Computed values

With HSE12s, we obtain for the Al3AgTi2(11-20) surface (P3m1, No. 156) (5.8 Å thick layer) (remark: doubtful: it includes the strain energy of another functional's geometry) a surface energy γ of 1.42 J/m².
With r2SCAN, we obtain for the Sc_i (q = 0) defect in Bi3Ga3Sc10 (P-62m, No. 189) (cell size N_atoms = 32) a maximum displacement of a host atom from its unrelaxed position of 0.617 Å.
Calculations on a neutral La vacancy (next to 2 Po and 4 Te) in La4PoTe3 (Pm-3m) (32-atom cell) with HSE06 yield a DOS near EF (about ±0.4 eV) of 0.527 states/eV per atom.
With r²SCAN+SOC, we obtain for the CuTa(110) surface (P4/nmm, No. 129) (7.9 Å thick layer) (remark: doubtful: it includes the strain energy of another functional's geometry) a surface energy γ of 2.36 J/m².
With HSE06, we obtain for the Al_Ti (q = 0) defect in Al3Pd4Ti (R-3m, No. 166) (cell size N_atoms = 32) a DOS near EF (about ±0.4 eV) of 0.346 states/eV per atom.
With r2SCAN, we obtain for the Al_Co defect in ZnCo2ScGe2 (P-3m1, No. 164) (1/12 substitution) a lattice parameter a of 3.995 Å, a cell parameter along the c axis of 6.294 Å, a ⟨d⟩ from the doped site to its 7 NNs of 2.566 Å and an atomic volume change ΔΩ/Ω0 of 1.451 %.
Calculations on the (11-20) surface of MgZr2N (R3m) (4.9 Å film) with r²SCAN+rVV10 yield a DOS near EF (about ±0.2 eV) of 0.965 states/eV per atom.
Calculations on the PbLaSbO6(11-20) surface (P312, No. 149) (8.2 Å thick layer) with HSE06 yield a calculated Eg^dir of 3.119 eV.
Calculations on Ga2Au2Y (P4/nmm, No. 129) with PBEsol (remark: without LO-TO splitting) yield a highest optical phonon frequency at Γ of 245 cm⁻¹.
With BLYP, we obtain for the (10-10) surface of Ta4W5 (P-3m1) (15.7 Å film) a vacuum work function of 3.30 eV.
Calculations on WVGe4 (P4/mmm, No. 123) with r2SCAN yield a lattice parameter a of 3.290 Å, a cell parameter along the c axis of 8.177 Å, a density ρ of 9.853 g/cm³, a mean nearest-neighbor separation of 2.650 Å and a min. internuclear distance of 2.580 Å.
With HSEsol, we obtain for a slab model of the (001) surface of MgCaF4 (ca. 8 Å thick, in the ordered crystal's own setting, outermost F sites occupied by Br) an electron affinity (EA) of 2.14 eV.